Calculated properties

- monoclinic Pd<sub>2</sub>PtC<sub>2</sub> (palladium platinum carbide) [C2]: MS-B86bl density of electronic states g(E) within roughly 0.2 eV on either side of the Fermi level 0.441 states/eV per atom
- ScIn2S4 [R-3m], on the lattice of ScIn2Se4: optB88-vdW density of electronic states g(E) within roughly 0.2 eV on either side of the Fermi level 0.510 states/eV per atom
- trigonal intermetallic Au<sub>2</sub>Pt<sub>7</sub> [P-31m], at the lattice parameters of Ru<sub>2</sub>Pt<sub>7</sub>: rMS-RPBEl density of electronic states g(E) within roughly 0.2 eV on either side of the Fermi level 1.210 states/eV per atom
- hexagonal Zr<sub>4</sub>C<sub>2</sub>AsSe [P-6m2]: GAM density of electronic states g(E) within roughly 0.2 eV on either side of the Fermi level 0.376 states/eV per atom